DFT results

Q: What does rev-vdW-DF2 give for SiCl₄(ads) on clean Re(0001) (coverage 0.95 per nm², intact) (remark: at best metastable, as a reacted form is lower in r2SCAN+rVV10)?
A: The shortest bond from adsorbate Cl to surface Re is 2.84 angstrom.